Calculations on Li3Ag2F5 [Immm] with PBEsol+D3(BJ) yield a computed minimum direct band gap of 1.146 eV. Calculations on CsCl-type VFe with r²SCAN (remark: doubtful) yield an elastic constant C12 of 48.87 GPa, an elastic constant C44 of 101.2 GPa, a maximum atom-resolved spin moment of 2.367 Bohr magnetons, a Poisson's ratio ν_H in the Hill approximation of 0.162, an isotropic aggregate V_P of 5.954 km/s and a S-wave velocity of the polycrystalline material of 3.781 km/s. Experiment gives it an ordered moment of 0.91 μB (for Fe, ordered alloy, average Fe moment). With GGA-PBEsol, we obtain for ZrS2 [Fm-3m] a volume of 19.7 Å³/atom. With rev-vdW-DF2, we obtain for Ba2ZrTiO6 [No. 139] (with the lattice vectors of Ba2ZrPbO6) a conduction-band effective mass of 0.66 m_0. With MACE-MPA-0 (machine-learned potential), we obtain for Ta2TiCN2 [No. 6] (remark: without LO-TO splitting) a highest Γ-point phonon frequency of 601 cm^-1. With PBE+D3(BJ), we obtain for WMoS4 [Pm] (+1.5% biaxial strain in the (001) plane) an a-axis lattice constant of 5.548 angstrom, a cell length b of 3.203 angstrom, a cell length c of 6.245 angstrom, a crystal density of 6.393 g/cc, an average nearest-neighbor distance of 2.411 angstrom and a smallest first-neighbour distance of molybdenum of 2.412 angstrom. With GGA-PBEsol, we obtain for Ce3TaO6Cl3 [No. 176] (ε_biax = +1.6% in the (0001) plane) a lattice strain Δd/d_0 of the (0001) planes of -0.688 %. Calculations on CoAg [R-3m] (at 9 GPa) with GGA-PBE yield an a-axis lattice constant of 2.668 angstrom, a cell length c of 13.33 angstrom, a crystal density of 10.11 g/cc, an average nearest-neighbor distance of 2.668 angstrom, a smallest first-neighbour distance of silver of 2.668 angstrom and a longest Ag bond length in the first coordination shell of 2.704 angstrom.